Simulation summary

According to DFT-LDA, the (1 0 0) facet of Ag2GeSTe2 (space group Cmc2_1) (19.5-Å-thick slab) has an electron affinity of 4.82 eV.
At the HSE12s level, the (11-20) surface of KPF6 (space group R-3) (11.0 Å film) shows an electron affinity of 1.10 eV.
At the DFT (PBEsol) level, the (11-20) facet of ordered In0.2Ga0.8P (space group R3m) (7.8-Å-thick slab) shows an electron affinity of 4.17 eV.
According to HSE06 hybrid DFT, the (0 1 0) facet of SnPbSTe (space group Cm) (4.3-Å-thick slab) has an electron affinity of 3.23 eV.
At the r2SCAN meta-GGA level, the (1 0 0) facet of MnCs2F2Cl4 (space group I4/mmm) (13.8-Å-thick slab) shows an electron affinity of 5.65 eV.
According to HSE06 hybrid DFT, the (0 1 0) facet of double perovskite ReLa2LiO6 (8.5-Å-thick slab) has an electron affinity of 3.77 eV.
According to r2SCAN meta-GGA, the (11-20) facet of KRb2At3 (space group P-3m1) (10.4-Å-thick slab) has an electron affinity of 1.89 eV.
At the r2SCAN meta-GGA level, the (010) surface of TiTaO4 (space group P2/c) (11.3 Å film) shows an electron affinity of 4.14 eV.
According to HSE06 hybrid DFT, the (0 0 1) facet of CrLa2O6 (space group C2/c) (12.0-Å-thick slab) has an electron affinity of 2.68 eV.
At the HSE06+D3(BJ) level, a 2D sheet of Zr2SSeTe2 (space group Pm) (number of layers: 1) shows an electron affinity of 4.79 eV.
At the DFT-LDA level, the (11-20) facet of CaSrNCl (space group R3m) (11.2-Å-thick slab) shows an electron affinity of 1.99 eV.
According to r²SCAN+SOC, the (110) surface of NaBaHgBi (space group F-43m) (14.1 Å film) has an electron affinity of 2.85 eV.